Simulation summary

Formula & Symmetry & Case & Functional & Remark & Principal component of A(¹⁷O) with the smallest absolute value [MHz] & ¹⁷O principal hyperfine coupling constant (middle by magnitude) [MHz] & ¹⁷O A-tensor eigenvalue of largest magnitude [MHz] & Core correction A$_{1c}$ to the ¹⁷O Fermi-contact hyperfine coupling [MHz] \\
\hline
polar orthorhombic hafnia & Pca2$_1$, no. 29 & O vacancy adjacent to a Sc substitutional on Hf ($\mathrm{V_{O}}$–$\mathrm{Sc_{Hf}}$), charge +2, spin 1/2, on the O site with 3 Hf at a mean 2.10 Å, about C1 symmetry, nucleus: O with 2 Hf at 2.15 to 2.24 Å and 1 Sc at 2.26 Å, with the most spin & HSE06 hybrid DFT & the electron may be partly the host's own & 71.9 & 73.1 & -291 & 104 \\